Simulation summary

| Compound | Symmetry | Case | Theory | Result |
|---|---|---|---|---|
| Ba2LiCuAs2 | Amm2 | 2 + 2 superlattice | PET-MAD-S 1.6 (machine-learned potential) | shear modulus (VRH average) 17.76 GPa; Young's modulus (Voigt–Reuss–Hill average) 45.54 GPa; isotropic Poisson ratio (VRH) 0.282; vL (polycrystal) 3.592 km/s; transverse sound velocity vt of the polycrystalline aggregate 1.979 km/s; Debye temperature from elastic constants 210.8 K |
| Cd1 Ru4 Y6 Zn1 | P4/mmm | superlattice with 1/1 periodicity | PET-OMAD-S (machine-learned potential) | shear modulus (VRH average) 38.28 GPa; Young's modulus (Voigt–Reuss–Hill average) 100.2 GPa; elastic tensor component C11 165.0 GPa; elastic tensor component C12 54.67 GPa; elastic tensor component C13 57.66 GPa; elastic tensor component C33 122.2 GPa |
| As2 Bi1 Sb1 Sc4 | R-3m | superlattice with 1/1 periodicity | PET-OMat-S (machine-learned potential) | shear modulus (VRH average) 35.85 GPa; Young's modulus (Voigt–Reuss–Hill average) 92.01 GPa; elastic tensor component C11 111.5 GPa; elastic tensor component C12 40.67 GPa; elastic tensor component C13 56.48 GPa; elastic tensor component C33 107.7 GPa |
| Ca2 O6 Si1 Zr1 | P4/mmm | superlattice with 1/1 periodicity | rigid-ion Morse (force field) | shear modulus (VRH average) 108.5 GPa; Young's modulus (Voigt–Reuss–Hill average) 274.9 GPa; isotropic Poisson ratio (VRH) 0.267; vL (polycrystal) 9.143 km/s; transverse sound velocity vt of the polycrystalline aggregate 5.158 km/s; Debye temperature from elastic constants 745.6 K |
| ordered Si0.5Ge0.5S2 | Pc | superlattice with 2/2 periodicity | DFT (PBEsol) | shear modulus (VRH average) 16.47 GPa; Young's modulus (Voigt–Reuss–Hill average) 40.27 GPa; isotropic Poisson ratio (VRH) 0.223; vL (polycrystal) 4.051 km/s; transverse sound velocity vt of the polycrystalline aggregate 2.420 km/s; Debye temperature from elastic constants 282.3 K |
| Cr1 Fe1 Ir2 | Pmm2 | superlattice with 1/1 periodicity | SevenNet-0 (machine-learned potential) | shear modulus (VRH average) 63.82 GPa; Young's modulus (Voigt–Reuss–Hill average) 179.0 GPa; ω_max(Γ) of the simulation cell 231.4 cm^-1; isotropic Poisson ratio (VRH) 0.402; vL (polycrystal) 4.989 km/s; transverse sound velocity vt of the polycrystalline aggregate 2.017 km/s |
| ordered ZrIn0.5Al0.5 | Cmmm | - | MACE-MPA-0 (machine-learned potential) | shear modulus (VRH average) 49.12 GPa; Young's modulus (Voigt–Reuss–Hill average) 126.4 GPa; isotropic Poisson ratio (VRH) 0.286; vL (polycrystal) 5.033 km/s; transverse sound velocity vt of the polycrystalline aggregate 2.754 km/s; Debye temperature from elastic constants 332.5 K |
| Ba6 S5 | C2/m | - | PET-OMAD-S (machine-learned potential) | shear modulus (VRH average) 20.46 GPa; Young's modulus (Voigt–Reuss–Hill average) 51.57 GPa; ω_max(Γ) of the simulation cell 212.2 cm^-1; isotropic Poisson ratio (VRH) 0.261; vL (polycrystal) 3.822 km/s; transverse sound velocity vt of the polycrystalline aggregate 2.175 km/s |